First-principles data

the gas-phase oxidative addition WCp2 + CH4 → WH(CH3)Cp2 by ωB97M-V//ωB97X-D3(BJ) (remark: this method missed its lab check on transition metals' reaction enthalpies; strong spin-orbit coupling is left out) -> enthalpy change of the reaction at 298 K -72.7 kJ/mol, ΔrG(100 °C, 1 bar) -10.2 kJ/mol, ΔrG(200 °C, 1 bar) 6.0 kJ/mol, ΔrG(300 °C, 1 bar) 22.0 kJ/mol, ΔrG(400 °C, 1 bar) 37.7 kJ/mol